With r2SCAN+U, we obtain for Ag2FeNpO6 [C2/m] a ΔE to next VB (same spin) of 0.09 eV.

Calculations on triclinic C<sub>16</sub>H<sub>13</sub>N<sub>3</sub>S [P-1] with HSE06 yield a calculated minimum vertical gap between the valence and conduction bands of 3.10 eV and a calculated band gap with SOC of 3.09 eV.

Calculations on FrYCuS3 [Cmcm] with r2SCAN+rVV10 yield an average QTAIM atomic volume of Fr of 39.9 Å³, an average QTAIM atomic volume of Y of 14.2 Å³, an average QTAIM atomic volume of Cu of 13.1 Å³ and an average QTAIM atomic volume of S of 31.1 Å³.

Calculations on tetragonal Mn<sub>2</sub>CuGa<sub>4</sub> [I4/mmm] with r2SCAN + spin-orbit coupling yield a total spin magnetisation (μ₀M_spin) of 0.68 T.